DFT results

| Compound | System | Functional | Remark | C_Q (e²qQ/h) of ¹⁷O [MHz] |
|---|---|---|---|---|
| reduced-density amorphous InGaZnO$_{4}$ (ρ = 4.75 g cm⁻³) | O atom (bonded to 1 In and 2 Ga; 3.51 Å from the defect) at interstitial H (charge -1; as H on metal; nearest metals Zn at 1.7 Å, In at 2.1 Å, Zn at 2.9 Å, In at 2.9 Å and Ga at 3.3 Å) | LAK on r2SCAN geometries | such values missed their lab check; a learned potential made the glass; usually not the lowest form at this charge | 5.11 |